Calculated properties

gaseous InCl(AsH3), name: (arsine)chloroindium by G0W0@ωB97X-D3(BJ)//ωB97X-D3(BJ) => electron binding energy of occupied level 1, numbered downward from the highest with degenerate levels taken together 9.0 eV
zirconium disilicide (Cmcm), interstitial Ni (Ni_i) diffusion, lattice parameters ordered b > a > c by r2SCAN meta-GGA => Bader charge of Ni in the lowest-energy configuration -1.17 e, magnetic moment of Ni in the lowest-energy state 0 Bohr magnetons, relaxation volume in the lowest-energy state 8.4 Å^3, shortest Ni-Si distance in the lowest-energy state 2.22 Å
clean monoclinic HfO2(-111) surface, Si atom (in C2H6ClSi; bonded to 2 C and Cl, and to O of the surface) of reacted SiMe2Cl2 (split into C2H6ClSi (on Hf and O) and Cl (on Hf)), θ = 0.76 nm⁻² by r²SCAN ΔSCF on r²SCAN+rVV10 geometries (remark: not checked against measurements; other products may be lower) => core-level Si 2p3/2 binding-energy shift (relative to Si bonded to 2 C and 2 Cl in gaseous SiMe2Cl2) -0.84 eV, initial-state part of the Si 2p3/2 shift (relative to Si bonded to 2 C and 2 Cl in gaseous SiMe2Cl2) 0.18 eV, final-state (screening) part of the Si 2p3/2 shift (relative to Si bonded to 2 C and 2 Cl in gaseous SiMe2Cl2) -1.02 eV
zinc-blende gallium antimonide (F-43m), Si-vacancy pair (Si_Sb–V_Sb), charge state +2, Cs symmetry by HSE06 at r²SCAN's lattice => average Si–Ga bond length (4 bonds of the defect Si, 64-site supercell, single k-point) 2.423 Å
a-InGaZnO4 terminated by OH at an areal density of 6.9 nm⁻², band of the Ga-O stretch of O bonded to Ga and Mo (mixed with the Mo-O stretch of O bonded to Ga and Mo; one mode per cell) at the reacting site before the step O-H* + O-MoO2Cl* → (O)2MoO2* + HCl (earlier: MoO2Cl2 binds at O-H and loses Cl as HCl), 1.2 nm² per periodic cell by rev-vdW-DF2 (remark: one small patch, and a learned potential made the glass) => bond length averaged over the stretching bonds 1.846 Å
(10-10) face of beta-Si3N4 carrying 4.5 NH2 sites and 4.5 NH sites per nm², band of the wag of NH2 bonded to Si (mixed with the bend of NH bonded to Hf and Si; motion of the slab's own bonds; the lower in wavenumber of 2 such; one mode per cell) at the reacting site after the step N-H* + HfCl4 → N-HfCl3* + HCl, 1.3 nm² per periodic cell by r²SCAN+rVV10 (remark: not checked against measurements; the product may have lower forms) => absolute IR intensity A per cell (E-field perpendicular to the surface) 11 km/mol
As2Se3 (amorphous), reaction As-Se + HCl → As-Cl + H-Se of one molecule with one As-Se bond, one 2.43 Å bond screened for low saddle-point and product energies, nearest neighbours 3 Se for the attacked As and 2 As for the leaving Se, whose bond angle is 88° by PBE0-D3(BJ) on r²SCAN+rVV10 geometries (remark: a learned potential made the glass; the highest of 2 saddles; a higher saddle may lie on the way) => computed HOMO–LUMO gap of the transition-state cell at Γ 2.48 eV
gaseous Hf(allyl)(NMe2)3⁺, doublet, cation of: (allyl)tris(dimethylamido)hafnium by ωB97X-D3(BJ) => lowest Hirshfeld group spin population among the N(CH3)2 ligands 0.04, highest Hirshfeld spin population of any NMe2 group 0.86
aqueous-phase hydrolysis of the Ge-O linkage by water in the Ge(OH)3-OGe(OH)3 cluster representing GeO2, no further explicit waters, etchant at 1 mol/L, direct path with no adduct by B3LYP-D4/C-PCM (remark: this method missed its lab check) => free energy difference at 25 °C between the two points that fix the ωB97M-V barrier (upper minus lower) 102.6 kJ/mol
the gas-phase insertion Ti(CH3)Cl3 + SiCl2 → Ti(SiCl2CH3)Cl3 by ωB97M-V//ωB97X-D3(BJ) (remark: this method missed its lab check on activation energies) => ΔH‡(298 K) relative to separated reactants on the singlet surface 2.7 kJ/mol
the reaction Cu(dmap)2* → Cu(CH3N(CH2)CH2CH(CH3)O)(dmap)* + H* on Al/Cu-terminated θ-CuAl2(101), dmap: 1-dimethylamino-2-propoxide by harmonic transition-state theory on rev-vdW-DF2 (remark: this method missed its lab check on barriers; a bond is so stretched that an adsorbate may be little more than its pieces; it probably has a faster way to split) => log10 of the forward rate coefficient in s⁻¹ at 200 °C -7.7, log10 of the forward rate coefficient in s⁻¹ at 300 °C -4.2, log10 of the forward rate coefficient in s⁻¹ at 400 °C -1.8
Rh(acac)2(a) + O(a) = Rh(acac)(a) + CH3C(O)2CHC(CH3)O(a) on Rh(100), acac: acetylacetonate by RPBE//rev-vdW-DF2 (remark: the barrier may be too low, as DFT didn't follow the whole path; DFT didn't follow the whole path) => ΔE‡ from the separately adsorbed reactants 1.13 eV
inward diffusion of B at the Ru(10-11) surface, 1.5 B atoms/nm², from its most stable site up to 2.15 Å deep to that 2.15 to 4.3 Å deep by BEEF-vdW + harmonic transition-state theory on rescaled rev-vdW-DF2 geometries and vibrations (remark: not checked against measurements; a host atom moved far off its site) => log₁₀[k(200 °C)/s⁻¹] -10.0, log₁₀[k(300 °C)/s⁻¹] -6.1, log₁₀[k(400 °C)/s⁻¹] -3.3
clean AlN(000-1) with a 2×2 Al-adatom reconstruction, reaction B(C2H5)3(g) → B(C2H5)2* + C2H5* (dissociative adsorption; B(C2H5)2 goes to the N rest atom and C2H5 to the Al adatom) at an adatom and the nearest rest atom (bare Al and bare N), in-plane supercell area 1.00 nm² by rev-vdW-DF2//r²SCAN+rVV10 (remark: not checked against measurements) => precursor-state adsorption energy before reaction (negative = bound) -1.35 eV, reaction energy with the separated reactants as the zero of energy, to the product -2.78 eV
P21/c ZrO2 co-doped with 3.12% Y on the cation sublattice and 1.56% H on the anion sublattice, zero pressure, one Zr31YO63H SQS by r²SCAN+rVV10 => effective coordination of Y atoms 6.9, mean Y bond length 2.244 Å, effective coordination of Zr atoms 6.7, mean Zr bond length 2.141 Å, effective coordination of O atoms 3.4, mean O bond length 2.144 Å
platinum interstitial in amorphous HfO2, cell average, taking the minimum-energy configuration from each cell by r²SCAN+rVV10 on r²SCAN geometries (remark: not checked against measurements; a learned potential made the glass) => trap level E_t − E_v (4+/2+) 0.69 eV, trap level E_t − E_v (2+/0) 1.87 eV, trap level E_t − E_v (0/-) 3.69 eV
gas-phase dissociative electron attachment e⁻ + Ti(CH2tBu)Cl3 → TiCl3⁻ + CH2tBu by B2GP-PLYP-D3(BJ)//ωB97X-D3(BJ) (remark: not checked against measurements) => minimum energy thermochemically required for the reaction at 0 K 0.31 eV
(0001)-oriented wurtzite-phase ZnO, surface-hydroxylated to 5.6 bridging OH groups/nm², O atom (bonded to H and C, and to Zn of the surface; accepting an H bond from O, donating an H bond to O) of intact adsorbed acetylacetone (enol), θ = 0.92 nm⁻² by HSE06 ΔSCF on r²SCAN+rVV10 geometries (remark: the slab has an unscreened polarization field; the slab's own field lowers the top's lines by roughly 0.2 eV against the substrate's; at best metastable, as a reacted form is lower; a bond of the surface opens) => O 1s core ionization energy (relative to the vacuum level of the surface with no adsorbate, calibrated using one experimental peak) 535.50 eV, ΔE_B(O 1s) relative to the substrate line 2.39 eV
bare hex-La2O3(0001), ordered monolayer of the alcohol C8H18O (R-OH → RO* + H*, R = octyl, H* on a surface anion), 2.99 molecules per square nanometre, with 2 in the computational cell by rev-vdW-DF2 (remark: this kind of calculation missed its lab check; such changes were mostly too negative; includes a rearrangement of the surface) => work function change upon coating (vacuum level shift, no band bending) -1.12 eV
amorphous In-Ga-Zn oxide (In:Ga:Zn = 2:1:3), Ga atom (bonded to 4 O; 3.80 Å from the defect) at an O vacancy holding one H (charge -1; as H on metal; the missing O was bonded to 1 In and 2 Zn; nearest metals Zn at 1.2 Å, In at 1.8 Å, Zn at 2.0 Å, Zn at 3.2 Å and Zn at 3.3 Å) by LAK on r²SCAN geometries (remark: such values missed their lab check; a learned potential made the glass; it may ionize in a larger cell; metals trap two of the electrons, and in HSE06 such forms are almost never as stable as charge +1) => ⁷¹Ga quadrupolar coupling constant C_Q -12.0 MHz
cubic diamond (carbon), O-S pair (O_C–S_C), charge +1, Cs symmetry, atom: the defect's O, with 2 C as neighbours by r2SCAN meta-GGA => Einstein wavenumber ν̃_E in the stiffest direction with the remaining atoms held fixed 931 cm⁻¹, Einstein wavenumber along the intermediate principal axis (all other atoms fixed) 736 cm⁻¹, lowest vibrational wavenumber from the single-atom partial Hessian (all other atoms frozen) 552 cm⁻¹
α-alumina, F-Zr pair (F_O–Zr_Al), global-minimum configuration found for each charge state by DD-r²SCAN (remark: not checked against measurements) => charge-state -1 relaxation volume, Fermi level pinned to the valence band edge 15.8 Å^3, Ω_rel for q = -1 with E_F at the conduction-band minimum 7.7 Å^3
amorphous In-Zn-O with In:Zn = 1:3, O atom (bonded to 3 In; 3.78 Å from the defect) at an O vacancy (charge +2; the missing O was bonded to 3 In and 1 Zn; nearest metals In at 2.0 Å, Zn at 2.3 Å, In at 2.4 Å, In at 2.7 Å and In at 3.5 Å) by HSE06 on r²SCAN geometries (remark: such values missed their lab check; a learned potential made the glass; includes a lasting rearrangement of the glass; the sign means little, as η is near 1) => ¹⁷O quadrupolar coupling constant C_Q 3.54 MHz
non-crystalline In–Ga–Zn oxide with [In]:[Ga]:[Zn] = 3:2:1, Ga atom (neighbours O at 1.83, 1.88 and 1.89 Å; H at 1.58 Å; nearest metal In at 3.07 Å; 1.58 Å from the defect) at an O vacancy holding two H (charge 0; as two H on metals; the missing O was bonded to 2 In and 2 Ga; nearest metals Ga at 1.6 Å, Ga at 1.9 Å, In at 2.9 Å, In at 3.4 Å and In at 3.5 Å) by LAK on r²SCAN geometries (remark: such values missed their lab check; a learned potential made the glass; includes a lasting rearrangement of the glass) => ⁷¹Ga quadrupolar coupling constant C_Q 17.5 MHz, quadrupolar asymmetry parameter η_Q 0.68